## YSc2N3 in P-3m1
GGA-PBE results
crystal density: 4.891 g/cc
avg. NN distance rNN: 2.305 Å

## Nb2CN in Imma
GGA-PBE results
crystal density: 7.956 g/cc
avg. NN distance rNN: 2.195 Å
lattice constant a: 4.430 Å
lattice constant b: 4.448 Å
c: 17.95 Å

## GeZn3O4 in P3m1
GGA-PBE results
crystal density: 5.154 g/cc
avg. NN distance rNN: 2.017 Å
lattice constant a: 3.309 Å
c: 11.31 Å
mean distance d_avg of the 4 nearest atoms from the Ge site: 2.238 Å

## AlGaSb2 in P3m1
GGA-PBEsol results
crystal density: 4.878 g/cc
avg. NN distance rNN: 2.656 Å
lattice constant a: 4.330 Å
c: 7.134 Å
mean distance d_avg of the 4 nearest atoms from the Sb site: 2.659 Å

## Cs2AuPBr6 in P4/mmm
r²SCAN results
crystal density: 5.064 g/cc
avg. NN distance rNN: 2.840 Å
lattice constant a: 5.281 Å
c: 11.44 Å
mean distance d_avg of the 2 nearest atoms from the Br site: 2.714 Å

## NbMoS2Se2 in R3m
PBE+D3(BJ) results
crystal density: 6.004 g/cc
avg. NN distance rNN: 2.475 Å
lattice constant a: 3.291 Å
c: 36.36 Å
mean distance d_avg of the 6 nearest atoms from the Nb site: 2.515 Å

## HgZnTe2 in P-4m2
GGA-PBEsol results
crystal density: 6.993 g/cc
avg. NN distance rNN: 2.681 Å
lattice constant a: 4.431 Å
c: 6.303 Å
shortest distance between mercury and a neighbouring atom: 2.801 Å

## Ge5SiN8 in F-43m, -1% biaxial strain in the (001) plane
GGA-PBE results
crystal density: 6.080 g/cc
avg. NN distance rNN: 1.889 Å
shortest Ge nearest-neighbour distance: 1.888 Å
longest Ge–neighbour distance in the first coordination sphere: 2.043 Å
out-of-plane strain ε⊥ for the (001) orientation: 0.811 %

## TaNbSe8 in P422
GGA-PBEsol results
crystal density: 6.821 g/cc
avg. NN distance rNN: 2.560 Å
lattice constant a: 5.888 Å
c: 6.359 Å
mean distance d_avg of the 5 nearest atoms from the Se site: 2.778 Å

## TiSSe in P-3m1
PBE+D3(BJ) results
crystal density: 4.583 g/cc
avg. NN distance rNN: 2.476 Å
lattice constant a: 3.412 Å
c: 11.42 Å
mean distance d_avg of the 6 nearest atoms from the Ti site: 2.476 Å

## Sr3Mg3N4 in P2/m
GGA-PBE results
crystal density: 3.488 g/cc
avg. NN distance rNN: 2.205 Å
lattice constant a: 5.841 Å
lattice constant b: 3.915 Å
c: 8.252 Å
lattice angle β of the conventional cell: 98.63 degrees

## MnCr2CoB2 in Cm
GGA-PBEsol results
crystal density: 7.606 g/cc
avg. NN distance rNN: 2.113 Å
lattice constant a: 7.082 Å
lattice constant b: 4.113 Å
c: 5.041 Å
lattice angle β of the conventional cell: 134.6 degrees